DFT results

[r2SCAN] tetragonal Cu1 Hf1 Sc2 (space group P4/mmm, no. 123): lowest Γ-point phonon frequency excluding acoustic modes (imaginary reported as negative) = 102.8 cm-1
[r2SCAN] tetragonal Fe1 Ga1 Mn2 (space group P4/mmm, no. 123) (remark: doubtful: it relaxed to a cell whose proportions differ from the given one's by over 8%): lowest Γ-point phonon frequency excluding acoustic modes (imaginary reported as negative) = 178.6 cm-1
[PBEsol] rhombohedral Au2 Cu1 In6 Pd3 (space group R-3, no. 148): lowest Γ-point phonon frequency excluding acoustic modes (imaginary reported as negative) = 41.55 cm-1
[bond-order (force field)] gallium monoarsenide, +6.75% [001]/[110] shear strain: lowest Γ-point phonon frequency excluding acoustic modes (imaginary reported as negative) = 303.0 cm-1